Simulation summary

According to r2SCAN, a native Na interstitial (Naᵢ) in orthorhombic MgNaO₄P (Pnma, No. 62) has a binding energy of a single interstitial Na atom of -2.57 eV, an insertion voltage V_ins (one Na atom added) of -2.57 V, a relaxation volume of one Na interstitial of 92.8 Å^3 and a change in total magnetic moment of the cell on adding one Na atom of 0.00 μ_B.
According to r2SCAN, a native Na interstitial (Naᵢ) in monoclinic Na₂O₃Si (Cc, No. 9) has a binding energy of a single interstitial Na atom of -1.08 eV, a relaxation volume of one Na interstitial of 82.0 Å^3, an insertion voltage V_ins (one Na atom added) of -1.08 V and a change in total magnetic moment of the cell on adding one Na atom of 0.99 μ_B.
According to r2SCAN, a native Na interstitial (Naᵢ) in rhombohedral Na₈O₁₈Si₇ (R3̄m, No. 166) has a binding energy of a single interstitial Na atom of -2.29 eV, an insertion voltage V_ins (one Na atom added) of -2.29 V, a relaxation volume of one Na interstitial of 11.8 Å^3, a change in total magnetic moment of the cell on adding one Na atom of 0.00 μ_B and an onset potential for sodium insertion of -2.29 V.